Crystal & Case & Functional & Remark & Equilibrium defect charge at E$_{F}$ − E$_{V}$ = 0, referenced to the 4H-SiC valence band [e] & Equilibrium defect charge with E$_{F}$ aligned to the bottom of the conduction band of 4H-SiC [e] \\
\hline
C_Si near the 4H-SiC(1$\bar{1}$00)/SiO$_{2}$ interface & 2.0 Å into the 4H-SiC from interface 1, at a site bonded to 4 C & HISS & one site in one model; shallow levels aren't counted & 1 & -1 \\